Simulation summary

formula, space group, system, method, remark, result
AlBiO₃, C2/m, "under biaxial strain of +2% in the (001) plane, other dimensions fixed", DFT (PBEsol), doubtful, hole mass (harmonic mean over directions) 2.486 m_e
SrBi₂PbO₆, R3, -, DFT (r2SCAN), -, hole mass (harmonic mean over directions) 6.395 m_e; median energy of the optical transitions 5.848 eV
CAl4Cl6O, R3m, -, r²SCAN+D3(BJ), doubtful, hole mass (harmonic mean over directions) 1.533 m_e
higher manganese silicide Mn₄Si₇, -, "ε_[001] = +1.6%, uniaxial", AM05, -, hole mass (harmonic mean over directions) 1.940 m_e
CdHg₃Zn₄Te₈, P3m1, -, r²SCAN+rVV10, -, hole mass (harmonic mean over directions) 0.154 m_e
SrCaCu₄O₄, I4̄m2, shear strain of +4.5% between the [100] and [001] directions, DFT (PBEsol), -, hole mass (harmonic mean over directions) 0.589 m_e; energy relative to the unstrained cell 2.182 meV/atom; shear stress 1.152 GPa
AlWN₃, Pmc2₁, -, DFT (PBEsol), -, hole mass (harmonic mean over directions) 0.856 m_e; median energy of the optical transitions 4.870 eV
CsSrP, P4/nmm, -, mBEEF, -, hole mass (harmonic mean over directions) 1.202 m_e
MnLi2SiTe4, I-42m, -, hybrid DFT (HSE06), -, hole mass (harmonic mean over directions) 0.415 m_e; largest spin moment on one atom 4.447 μB
MgV₂O₅, Cmcm, "ε_[001] = -2.4%, uniaxial", DFT (r2SCAN), doubtful, hole mass (harmonic mean over directions) 4.960 m_e
SiBr₄ (silicon(IV) bromide), I4̄3m, at 0.5 GPa, TASK, -, hole mass (harmonic mean over directions) 1.773 m_e
GeHf5N8, F-43m, -, DFT (PBEsol), doubtful, hole mass (harmonic mean over directions) 0.642 m_e